Calculated properties

a-GeSe, one H2O molecule, at one cell's bottleneck, centred 1.66 Å from the nearest atom of the undisturbed glass, closest contact H to Se 2.19 Å, at the transition state by r2SCAN+rVV10 (remark: a learned potential made the glass; a lower path may be missing) => Bader charge of the molecule -0.06 e, longest bond length in the molecule 0.980 Å, largest displacement of an atom of the glass 1.35 Å, strain energy of the glass 0.98 eV
monoclinic ZrO2 in P21/c, Ge on Zr's site next to Sc on Zr's site, charge 0, spin 1/2, about C1 symmetry, nucleus: Zr with 7 O at 2.04 to 2.29 Å, 6.73 Å from the atom with the most spin by HSE06 hybrid DFT (remark: a lower, rearranged state exists; the isotropic part lacks core polarization) => axial ⁹¹Zr hyperfine coupling b (A∥ = a + 2b) -0.23 MHz
transfer of H from adsorbed Ir(Me-amd)(CO)2 to the surface, giving Ir(CH3NC(CH3)NCH2)(CO)2* and H*, on Ir(111) carrying 6.2 CN per nm², 1.61 nm² cell, Me-amd: N,N'-dimethylacetamidinate by r2SCAN+rVV10//rev-vdW-DF2 (remark: the same calculation in rev-vdW-DF2 missed its lab check on clean surfaces' barriers; the layer rearranges into a higher form than its reference, and a lower one may exist; the search may have missed a lower arrangement of the layer; it binds differently on the clean surface; the clean surface's cell may differ in width) => energy of the transition state less that on the clean surface, both relative to the gas 0.78 eV
the reaction Hf(NH2)I3* → Hf(NH)I3* + H* on Hf/N-terminated HfN(100) by rev-vdW-DF2 (remark: this method puts whole depositions too far uphill) => reaction energy (each species adsorbed separately) -0.27 eV
thermal ALD of copper on Cu(111) with [CuI]3 as the precursor, followed by O2 and then NH3, doses: 10 Pa for 2 s then 100 Pa for 10 s then 100 Pa for 10 s, with 5 s purges by a mean-field microkinetic model on optB88-vdW//rev-vdW-DF2 (worse than guessing on published processes) (remark: this model missed its lab check; growth may be false or begin too cold, as the functionals may put it too far downhill; saturation is unsure, as dense layers rebuild the surface) => lowest temperature of the ALD window (scanned from 50 to 400 °C) 350 °C, highest temperature of the ALD window (scanned from 50 to 400 °C) 350 °C
non-crystalline In-Zn oxide of metal composition In:Zn = 1:2, In atom (bonded to 5 O; to 6 O without the defect; 2.56 Å from the defect) at an O vacancy (charge 0; the missing O was bonded to 2 In and 2 Zn; nearest metals Zn at 1.5 Å, Zn at 1.6 Å, In at 2.3 Å, In at 2.6 Å and Zn at 2.9 Å) by HSE06 on r2SCAN geometries (remark: such values missed their lab check, which had only other elements; a learned potential made the glass; the sign means little, as η is near 1) => quadrupole coupling C_Q of ¹¹⁵In 168 MHz
Si(100)-(2×1), with one Cl on each dimer atom, one impact of a neutral 25 eV Ne atom, incident along the normal, aimed at a point 0.1 Å from the highest Si atom, on a line that passes 0.75 Å from Cl 1.9 Å above the top and 0.10 Å from Si at the top, slab at 0 K, at the moment of the greatest force on the projectile by HSE06 on r2SCAN geometries (remark: not checked against measurements; one trajectory, not a mean) => potential energy (relative to the slab at rest and the projectile far away) 12.16 eV
polar orthorhombic (Pca21) Hf0.5Zr0.5O2 with Sc on 12.5% of the cation sites and compensating vacancies on 3.12% of the O sites, clamped to the polar phase's (001) plane at 0% biaxial strain, in its own lowest orientation, one quasi-random Hf14Zr14Sc4O62 cell by r2SCAN+rVV10 (remark: not checked against measurements) => shortest edge of the pseudocubic cell 5.044 Å, middle edge of the pseudocubic cell 5.084 Å, longest edge of the pseudocubic cell 5.216 Å
Ge(110), with one H on each top Ge atom, etch step (*Ge)(*GeH)2GeH + Cl2(g) → (*Ge)(*GeH)GeHCl + *GeHCl (Cl2 breaking the Ge-Ge chain bond), 1.36 nm² cell by HSE06-D3(BJ)//r2SCAN+rVV10 (remark: not checked against measurements) => reaction energy (from the separated reactants to the product) -1.83 eV
H diffusing along the (10-11)[1-210] STGB of hcp Ti by r2SCAN meta-GGA (remark: this method missed its lab check) => migration barrier of the interstitial H (along [1-210]) 0.43 eV, migration barrier of the interstitial H (along [10-1-2]) 0.58 eV
amorphous Ga2O3, O atom (bonded to 3 Ga at 1.86 to 1.89 Å), defect-free, quenched sample 7 by r2SCAN with semicore states (remark: such values missed their lab check; a learned potential made the glass) => quadrupole coupling C_Q of ¹⁷O 5.31 MHz
substitutional chlorine impurity (Cl_O) in an amorphous oxide of Ga and Zn in the atomic ratio 1:1, at an O site originally bonded to Ga at 1.83 Å, Ga at 1.84 Å, Zn at 1.98 Å by r2SCAN meta-GGA (remark: a learned potential made the glass; not checked against measurements; one site in one model; one of its charges may have a lower form; the ion has left its site, so it's more like an interstitial near a neutral vacancy; includes a lasting rearrangement of the glass) => transition level below conduction band (+1/-1) -0.29 eV
gas-phase ligand metathesis Pt(acac)2 + SiCl4 → Pt(acac)Cl + SiCl3OC(CH3)(CHC(CH3)(O)), acac: acetylacetonate by transition-state theory with Eckart tunneling on ωB97M-V//ωB97X-D3(BJ) (remark: not checked against measurements) => log10 of the reaction probability per collision (100 °C, high-pressure limit) -21.7, log10 of the reaction probability per collision (200 °C, high-pressure limit) -18.4, log10 of the reaction probability per collision (300 °C, high-pressure limit) -16.2, log10 of the reaction probability per collision (400 °C, high-pressure limit) -14.6
hydroxyl-terminated hexagonal La2O3(0001) with a surface OH density of 10.0 nm⁻², C atom (in CHO2; bonded to H and 2 O) of the adsorbed product of the step OH* + HCOOH → O2CH* + H2O, coverage 0.83 per nm² by r2SCAN ΔSCF on r2SCAN+rVV10 geometries (remark: not checked against measurements; one of several forms of this termination; the surface is metastable, as it has a lower form; the product may have lower forms; a little less sure, as it converged slowly) => core-level C 1s binding-energy shift (relative to C bonded to H and 2 O in gaseous HCOOH) -3.17 eV, final-state (screening) part of the C 1s shift (relative to C bonded to H and 2 O in gaseous HCOOH) -2.09 eV
orthorhombic antipolar HfO2 (space group No. 61, Pbca) containing neodymium on 6.25% of its cation sites and charge-balancing oxygen vacancies on 1.56% of its O sites, clamped to the polar phase's (111) plane at -2% biaxial strain, in its own lowest orientation, one quasi-random Hf30Nd2O63 cell by HSE06 on r2SCAN+rVV10 geometries (remark: not checked against measurements) => energy relative to the polar Pca21 film -1.3 meV per formula unit
amorphous Ga-Zn oxide (Ga:Zn = 5:1), O atom (bonded to 3 Ga; 2.83 Å from the defect) at an O vacancy (charge 0; the missing O was bonded to 3 Ga and 1 Zn; nearest metals Ga at 1.6 Å, Ga at 1.8 Å, Ga at 2.1 Å, Zn at 2.7 Å and Ga at 3.5 Å) by HSE06 on r2SCAN geometries (remark: such values missed their lab check; a learned potential made the glass) => quadrupole coupling C_Q of ¹⁷O 5.62 MHz